Computed values

S2 Ta1, freestanding sheet | DFT-PBEsol | mean NN distance: 2.460 angstrom | thickness between the outermost atoms: 3.070 angstrom | cell parameter a: 3.329 angstrom | mean S-site bond distance (CN = 3): 2.460 angstrom
In2HfTaSi2 in P-3m1 | DFT (LDA) | DOS near E_F (about ±0.2 eV): 0.505 states/eV per atom
cubic Co3 Ni1 in Pm-3m | DFT-PBEsol (remark: doubtful) | DOS near E_F (about ±0.2 eV): 1.089 states/eV per atom | spin polarization near the Fermi level: -72.21 % | Hill Young's modulus E_H: 307.2 GPa | C11: 333.2 GPa | C12: 189.2 GPa | VRH Poisson's ratio: 0.284
Tl2TiF6 in P-3m1 | DFT-r2SCAN | isotropic shear modulus μ (Hill approximation): 11.77 GPa | Hill Young's modulus E_H: 31.86 GPa | C11: 56.09 GPa | C12: 35.22 GPa | C13: 25.75 GPa
Mg2SnBr6, sheet, -1.5% biaxial strain in its plane | DFT-PBE | calculated E_g^dir: 3.287 eV
alpha-GeTe in R3m, +0.8% biaxial strain in the (11-20) plane | DFT (LDA) (remark: without LO-TO splitting) | top zone-centre optical mode: 141 1/cm; vs measured: unstrained GeTe (rhombohedral, R3m): highest zone-centre phonon 122 cm⁻¹ (A1 mode, Raman)
trigonal Mo1 N2 V1 in P3m1, -1% biaxial strain in the (0001) plane | DFT-PBEsol | out-of-plane strain normal to (0001): 0.515 %
WMoN2 in Pmm2, -1% biaxial strain in the (010) plane | DFT (LDA) | DOS near E_F (about ±0.2 eV): 0.490 states/eV per atom | mean carrier speed at the Fermi energy: 5.826 10⁵ m/s | strain energy per atom: 4.819 meV atom⁻¹ | average of the two in-plane principal stresses (tension taken as positive): -7.251 GPa
orthorhombic As2 Cd1 Pb2 in Cmc21, +1.5% shear strain between [100] and [001] | rev-vdW-DF2 | calculated E_g^dir: 0.526 eV
hexagonal Ba1 Se3 V1 in P63/mmc, no spin | DFT-r2SCAN | DOS near E_F (about ±0.2 eV): 0.687 states/eV per atom
2H-WTe2 in P63/mmc, +0.75% biaxial strain in the (0001) plane | rev-vdW-DF2 (remark: doubtful) | orientationally averaged effective hole mass (harmonic average): 1.208 m0
trigonal C1 Hf1 N2 W2 in P-3m1 | DFT-PBE (remark: doubtful: it includes the strain energy of another functional's geometry) | heat of formation: -0.40 eV/atom